Relaxed structures from a DFT study of CC(O)CHC(CF2)O adsorbed on Al/Cu-terminated θ-CuAl2(101)

They can include metastable forms and reference structures, such as a clean host or a free molecule. Learned potentials proposed many of the starting structures, and made any amorphous part.

A slab (Al48C5Cu24F2HO2), relaxed in rev-vdW-DF2 with the first 30 atoms held:
82
Lattice="12.0884 0 0 -3.0221 11.6434 0 0 0 25" pbc="T T F"
Al 3.979 2.763 6
Al 10.023 2.763 6
Al 0.957 6.644 6
Al 7.001 6.644 6
Al -2.065 10.525 6
Al 3.979 10.525 6
Cu 0 1.254 6.348
Cu 6.044 1.254 6.348
Cu 3.022 5.135 6.348
Cu 9.066 5.135 6.348
Cu 0 9.016 6.348
Cu 6.044 9.016 6.348
Al 0.957 3.626 6.696
Al 7.001 3.626 6.696
Al 3.979 7.507 6.696
Al 10.023 7.507 6.696
Al 0.957 11.388 6.696
Al 7.001 11.388 6.696
Al 2.065 1.235 7.896
Al 8.11 1.235 7.896
Al -0.957 5.116 7.896
Al 5.088 5.116 7.896
Al 2.065 8.997 7.896
Al 8.11 8.997 7.896
Cu 3.022 3.607 8.244
Cu 9.066 3.607 8.244
Cu 0 7.488 8.244
Cu 6.044 7.488 8.244
Cu 3.022 11.369 8.244
Cu 9.066 11.369 8.244
Al 5.067 2.065 8.603
Al 11.077 2.057 8.562
Al 2.008 5.962 8.614
Al 8.106 5.98 8.579
Al -0.957 9.858 8.57
Al 5.095 9.88 8.583
Al 0.956 3.534 9.703
Al 6.956 3.594 9.671
Al 3.985 7.481 9.733
Al 10.02 7.489 9.719
Al 0.972 11.318 9.755
Al 7.027 11.325 9.799
Cu 3.014 2.03 10.131
Cu 6.058 5.953 10.123
Cu 3.031 9.84 10.133
Cu 9.082 9.802 10.111
Cu 9.027 2.028 10.227
Cu -0.098 5.935 10.224
Al 3.857 4.442 10.443
Al 7.06 8.268 10.44
Al 1.053 0.425 10.475
Al 10.049 4.303 10.544
Al 0.931 8.314 10.5
Al 7.038 0.535 10.591
Al 11.222 1.96 11.517
Al 2.038 6.023 11.615
Al 5.087 9.758 11.606
Al 5.041 2.031 11.672
Al -1.012 9.73 11.721
Cu 5.763 4.394 11.946
Cu 3.085 0.385 12.027
Cu 0.295 4.249 11.973
Cu 9.082 8.203 12.01
Cu 3.055 8.259 12.013
Cu 9.287 0.391 12.148
Al 7.761 6.085 12.068
Al 7.774 3.128 12.204
Al -1.477 6.42 12.31
Al 4.715 6.551 12.349
Al 1.763 2.404 12.388
C 9.123 4.642 12.396
Al 7.764 10.165 12.364
Al 1.693 10.287 12.36
C 10.033 4.351 13.492
O -1.069 5.261 13.684
O 7.86 2.428 13.84
C 9.402 0.717 14.242
C 9.119 2.142 14.151
C 10.126 3.128 14.19
H 11.043 2.922 14.744
F 10.617 0.416 14.817
F 5.428 11.61 14.87

A slab (Al48C5Cu24F2HO2), relaxed in rev-vdW-DF2 with the first 30 atoms held:
82
Lattice="12.0884 0 0 -3.0221 11.6434 0 0 0 25" pbc="T T F"
Al 3.979 2.763 6
Al 10.023 2.763 6
Al 0.957 6.644 6
Al 7.001 6.644 6
Al -2.065 10.525 6
Al 3.979 10.525 6
Cu 0 1.254 6.348
Cu 6.044 1.254 6.348
Cu 3.022 5.135 6.348
Cu 9.066 5.135 6.348
Cu 0 9.016 6.348
Cu 6.044 9.016 6.348
Al 0.957 3.626 6.696
Al 7.001 3.626 6.696
Al 3.979 7.507 6.696
Al 10.023 7.507 6.696
Al 0.957 11.388 6.696
Al 7.001 11.388 6.696
Al 2.065 1.235 7.896
Al 8.11 1.235 7.896
Al -0.957 5.116 7.896
Al 5.088 5.116 7.896
Al 2.065 8.997 7.896
Al 8.11 8.997 7.896
Cu 3.022 3.607 8.244
Cu 9.066 3.607 8.244
Cu 0 7.488 8.244
Cu 6.044 7.488 8.244
Cu 3.022 11.369 8.244
Cu 9.066 11.369 8.244
Al 5.04 2.075 8.635
Al 11.117 2.136 8.576
Al 2.053 5.977 8.576
Al 8.088 5.976 8.579
Al -1.006 9.829 8.589
Al 4.995 9.794 8.579
Al 7.021 11.317 9.456
Al 0.962 3.605 9.737
Al 7.004 3.618 9.745
Al 10.013 7.454 9.743
Al 0.964 11.295 9.725
Al 3.96 7.449 9.754
Cu -0.02 5.935 10.119
Cu 2.929 2.053 10.21
Cu 8.984 2.071 10.205
Cu 6.019 5.944 10.152
Cu 3.042 9.81 10.22
Cu 8.983 9.814 10.198
Al 6.863 0.556 10.426
Al 0.829 0.516 10.536
Al 3.983 4.401 10.515
Al 9.997 4.386 10.508
Al 0.955 8.249 10.51
Al 6.838 8.37 10.618
Cu 9.101 0.096 11.51
Al 4.943 2.027 11.718
Al 10.967 2.063 11.697
Al 2.018 5.86 11.675
Al 8.042 5.864 11.653
Al -1.052 9.7 11.67
Cu 3.018 0.363 11.951
Cu 0.009 4.337 11.973
Cu 6.055 4.309 12.042
Cu 9.045 8.125 11.989
Cu 2.949 8.157 12.091
Al -1.359 6.413 12.315
Al 4.765 6.519 12.33
Al 4.899 9.62 12.307
Al 1.487 2.421 12.428
Al 7.552 2.388 12.408
Al 1.65 10.285 12.364
Al 7.951 10.05 12.9
C 6.157 10.836 13.295
C 9.226 0.565 13.674
O 8.114 1.351 13.767
O 9.044 11.184 13.794
C 10.463 1.323 13.949
C 11.757 0.776 14.091
C 0.842 1.663 14.344
H 10.316 2.314 14.386
F 1.837 1.002 15.024
F 0.485 2.763 15.108

A slab (Al48C5Cu24F2HO2), relaxed in rev-vdW-DF2 with the first 30 atoms held:
82
Lattice="12.0884 0 0 -3.0221 11.6434 0 0 0 25" pbc="T T F"
Al 3.979 2.763 6
Al 10.023 2.763 6
Al 0.957 6.644 6
Al 7.001 6.644 6
Al -2.065 10.525 6
Al 3.979 10.525 6
Cu 0 1.254 6.348
Cu 6.044 1.254 6.348
Cu 3.022 5.135 6.348
Cu 9.066 5.135 6.348
Cu 0 9.016 6.348
Cu 6.044 9.016 6.348
Al 0.957 3.626 6.696
Al 7.001 3.626 6.696
Al 3.979 7.507 6.696
Al 10.023 7.507 6.696
Al 0.957 11.388 6.696
Al 7.001 11.388 6.696
Al 2.065 1.235 7.896
Al 8.11 1.235 7.896
Al -0.957 5.116 7.896
Al 5.088 5.116 7.896
Al 2.065 8.997 7.896
Al 8.11 8.997 7.896
Cu 3.022 3.607 8.244
Cu 9.066 3.607 8.244
Cu 0 7.488 8.244
Cu 6.044 7.488 8.244
Cu 3.022 11.369 8.244
Cu 9.066 11.369 8.244
Al 5.039 2.069 8.576
Al 11.133 2.089 8.597
Al 8.073 5.938 8.567
Al 2.057 5.958 8.637
Al -0.993 9.841 8.594
Al 5.081 9.851 8.598
Al 6.996 3.539 9.688
Al 10.012 7.454 9.737
Al 0.966 3.584 9.77
Al 3.988 7.474 9.756
Al 0.963 11.329 9.756
Al 7.012 11.36 9.766
Cu 2.986 2.041 10.148
Cu 9.049 2.062 10.1
Cu 3.022 9.818 10.149
Cu -0.03 5.947 10.172
Cu 6.002 5.906 10.157
Cu 9.035 9.818 10.18
Al 7.004 8.204 10.442
Al 0.928 0.505 10.521
Al 7.001 0.531 10.483
Al 10.116 4.32 10.461
Al 3.934 4.391 10.536
Al 0.95 8.265 10.514
Al 8.08 5.678 11.556
Al -1.04 9.747 11.645
Al 5.008 1.955 11.656
Al 11.056 1.986 11.709
Al 2.043 5.92 11.708
Al 5.016 9.844 11.835
Cu 6.022 4.227 11.935
Cu 3.015 0.411 12.026
Cu 9.031 0.509 11.978
Cu 8.971 8.077 11.997
Cu 3.028 8.226 12.008
Cu 0.038 4.31 12.05
Al 1.654 2.507 12.348
Al 7.711 2.549 12.337
Al 4.809 6.562 12.32
Al -1.418 6.346 12.352
C 6.772 8.831 12.363
Al 1.626 10.27 12.37
Al 7.818 10.549 12.409
C 6.664 8.088 13.615
O 5.883 6.993 13.685
O 8.565 10.463 14.015
C 7.327 8.465 14.783
C 8.185 9.597 14.977
H 7.142 7.842 15.66
C 8.694 9.836 16.23
F -2.587 10.841 16.512
F 8.442 9.093 17.3

A slab (Al48C5Cu24F2HO2), relaxed in rev-vdW-DF2 with the first 30 atoms held:
82
Lattice="12.0884 0 0 -3.0221 11.6434 0 0 0 25" pbc="T T F"
Al 3.979 2.763 6
Al 10.023 2.763 6
Al 0.957 6.644 6
Al 7.001 6.644 6
Al -2.065 10.525 6
Al 3.979 10.525 6
Cu 0 1.254 6.348
Cu 6.044 1.254 6.348
Cu 3.022 5.135 6.348
Cu 9.066 5.135 6.348
Cu 0 9.016 6.348
Cu 6.044 9.016 6.348
Al 0.957 3.626 6.696
Al 7.001 3.626 6.696
Al 3.979 7.507 6.696
Al 10.023 7.507 6.696
Al 0.957 11.388 6.696
Al 7.001 11.388 6.696
Al 2.065 1.235 7.896
Al 8.11 1.235 7.896
Al -0.957 5.116 7.896
Al 5.088 5.116 7.896
Al 2.065 8.997 7.896
Al 8.11 8.997 7.896
Cu 3.022 3.607 8.244
Cu 9.066 3.607 8.244
Cu 0 7.488 8.244
Cu 6.044 7.488 8.244
Cu 3.022 11.369 8.244
Cu 9.066 11.369 8.244
Al 5.058 2.101 8.562
Al 11.111 2.088 8.572
Al 1.989 5.945 8.591
Al 8.124 5.981 8.624
Al -1.004 9.825 8.593
Al 5.058 9.849 8.584
Al 0.933 11.368 9.583
Al 6.999 3.548 9.747
Al 0.998 3.557 9.736
Al 3.975 7.416 9.679
Al 7.012 11.341 9.74
Al 10.046 7.486 9.834
Cu 2.998 2 10.139
Cu 9.041 2.035 10.132
Cu 5.985 5.873 10.134
Cu 2.993 9.803 10.137
Cu 9.048 9.787 10.211
Cu -0.037 6.064 10.295
Al 6.993 0.552 10.447
Al 10.088 4.285 10.438
Al 0.926 0.496 10.453
Al 3.937 4.331 10.511
Al 6.915 8.23 10.484
Al 0.831 8.584 10.749
Al 2.032 5.932 11.591
Al 5.045 9.837 11.58
Al 11.064 1.938 11.663
Al 4.963 1.967 11.742
Al 7.935 5.704 11.659
Cu 0.087 4.21 11.941
Cu 3.204 8.129 11.917
Cu 2.996 0.344 11.962
Cu 9.022 0.475 12.028
Cu 5.979 4.204 12.026
Cu 8.791 8.01 12.02
Al 2.21 10.885 12.233
Al 10.49 6.093 12.313
C 0.332 9.936 12.322
Al -1.615 9.961 12.252
Al 7.606 10.342 12.31
Al 1.636 2.382 12.378
Al 7.745 2.581 12.359
Al 4.667 6.268 12.384
C 0.912 9.467 13.564
O -1.894 8.798 13.657
O 2.099 9.989 13.865
C -0.945 8.014 14.189
C 0.383 8.374 14.303
C -1.393 6.617 14.367
H 1.049 7.767 14.919
F 9.482 6.494 15.01
F -0.488 5.845 15.052
